First-principles data

Crystal & Symmetry & System & Functional & Remark & Result \\
\hline
ScAl7N8 & Cm & K on Al's site, an ordered alloy, on the 2a site with 4 N neighbours at a mean 1.91 Å, with the pure elements as reservoirs & r²SCAN with HSE06 band edges & a lower state may be missing; not converged with the cell's size; not checked against measurements & formation energy with Fermi level in mid gap 7.19 eV; most stable charge with Fermi level in mid gap -2 e \\
GaF3(01-12) at its fivefold site & - & reaction Ga* + 3 F* + iPrOH(g) → Ga vacancy + GaF2(OiPr)(g) + HF(g) at a top Ga atom (originally bonded to 5 F), 2.01 nm² supercell & rev-vdW-DF2//r²SCAN+rVV10 & r2SCAN+rVV10 missed its lab check on which materials etch & overall reaction energy per atom removed 3.84 eV \\
amorphous Ga-Zn oxide (Ga:Zn = 2:1) & - & O atom (bonded to 2 Ga and 2 Zn; 2.88 Å from the defect) at interstitial H (charge -1; as a hydroxyl; nearest metals Ga at 2.2 Å, Ga at 2.2 Å, Zn at 2.4 Å, Ga at 2.9 Å and Ga at 3.1 Å) & r2SCAN & not checked against measurements; a learned potential made the glass; metals trap two of the electrons; without the cell's charged background, about 0.2 eV higher per unit of positive charge; with the core hole its sign may differ & initial-state O 1s binding-energy shift (relative to its element's mean in the defect-free film) 0.10 eV; initial-state O 1s binding-energy shift (relative to the same atom without the defect) 0.18 eV \\
β-Si3N4(0001) with 6.0 NH2 and 6.0 NH per nm² & - & band of the bend of NH bonded to two Si (2 modes per cell) at the reacting site before the step N-H* + Si(nPr)Cl3 → N-Si(nPr)Cl2* + HCl, 1.5 nm² cell & rev-vdW-DF2 & not checked against measurements & infrared intensity (per cell, field normal to the surface) 22 km/mol \\
cleavage of the Sc–N bond by aqueous HF2⁻ in the Sc(OH)F(H2O)-NHSc(OH)2(H2O) cluster model of ScN & - & 3 added explicit waters, c(etchant) = 1 mol/L, via initial addition of the new group to the metal & LC-ωPBE-D3(BJ)/SMD//B3LYP-D4 & this method missed its lab check; the change with temperature is unreliable; the metal has fewer neighbors than in many solids, so may react far more easily than its film; the metal may hold too few waters; ωB97M-V's barriers on metals are below measured ones; forms with a further bridge, which can be much lower, were left out & log10 of the Eyring rate per bond in s⁻¹ (80 °C, 1 mol/L of etchant) 5.5 \\
single tungsten adatom on aluminum (111) subjected to 1.5% in-plane biaxial compression & - & - & r²SCAN+rVV10 & the adatom is metastable, as it's lower once it enters or rearranges the surface & distance to the nearest Al atom (at its lowest site) 2.29 Å; height above the clean surface's outermost atom (at its lowest site) 1.47 Å; magnitude of its Hirshfeld spin moment (at its lowest site) 0.35 μB \\
aminated monoclinic HfO2(001) slab with 3.8 NH2 and 3.8 OH per nm², both in bridge sites & - & surface Hf atom (bonded to 5 O and N, and to O of the adsorbate; 1.2 Å below the adsorbate-free surface's top heavy atom) beside reacted hexafluoroacetylacetone (enol) (split into C5HF6O2 (on Hf) and H (on O)), adsorbed at an areal density of 0.95/nm² & HSE06 ΔSCF on r²SCAN+rVV10 geometries & its lab check passed, but had no case like this; the surface is metastable, as it has a lower form; its calibration, in a metal, may not carry over; other products may be lower; less sure for a transition metal in a compound & core-level Hf 4f7/2 binding energy (from the vacuum level of the adsorbate-free surface, calibrated to one measured line) 21.07 eV \\
W(110)-(2×1) with 0.5 ML of O in threefold hollow sites & - & O atom (in CH2O; bonded to H and C; donating an H bond to O) of reacted HCOOH (split into CH2O (on W) and O (on W)), adsorbed at an areal density of 0.88/nm² & r²SCAN ΔSCF on r²SCAN+rVV10 geometries & not checked against measurements; other products may be lower & core-level O 1s binding-energy shift (relative to O bonded to H and C in gaseous HCOOH, after adding the adsorbate-free surface's work function) -3.56 eV; initial-state part of the O 1s shift (relative to O bonded to H and C in gaseous HCOOH, after adding the adsorbate-free surface's work function) 0.09 eV; final-state (screening) part of the O 1s shift (relative to O bonded to H and C in gaseous HCOOH, after adding the adsorbate-free surface's work function) -3.65 eV \\